intermediate minimum along the reaction coordinate for Al–N scission by HF in the water-solvated AlN model cluster AlF2(H2O)-NHAl(OH)2(H2O), 3 further explicit waters, etchant at 1 mol/L, a path on which the metal first binds the new group; at this point: with the bond whole and a new group other than water on the metal
functional: ωB97M-V/SMD//B3LYP-D4
Al-N Wiberg bond order (bond to the leaving group): 0.40
intrinsic atomic orbital charge on the central Al: 1.50 e
intrinsic atomic orbital charge on the leaving N: -1.03 e